DFT results

## polar orthorhombic (Pca21) HfO2 with N on 3.12% of the anion sites and H on 3.12% of the anion sites, stress-free, Hf32O60N2H2 cell
r2SCAN+rVV10 results
mean Born effective charge on Hf atoms: 5.16 e
mean Born effective charge on O atoms: -2.61 e
mean Born effective charge on N atoms: -3.19 e
mean Born effective charge on H atoms: -1.04 e